Computed values

When Ta<sub>2</sub>SiC<sub>3</sub> (P-3m1) is calculated with r²SCAN, the mass per unit volume is 10.13 g cm⁻³, the energy above the convex hull of competing phases is 303 meV per atom, the atomization energy per atom is 7.49 eV/atom and the N(E<sub>F</sub>) is 0.17 per eV per atom.

When Cs<sub>2</sub>AgVSe<sub>4</sub> (Fddd) is calculated with r2SCAN+rVV10, the mass per unit volume is 4.70 g cm⁻³, the energy above the convex hull of competing phases is 13 meV per atom and the atomization energy per atom is 3.59 eV/atom.

When the (10-10) surface plane of TlAl<sub>3</sub>Mo<sub>3</sub>O<sub>11</sub> (P6<sub>3</sub>mc) is calculated with r²SCAN, the ionization potential (IP) is 5.02 eV.

We ran HSE06 on BaCu<sub>7</sub>HgIn<sub>7</sub>O<sub>16</sub> (C2/m) and found that its mean atomic volume is 14.5 Å³ per atom.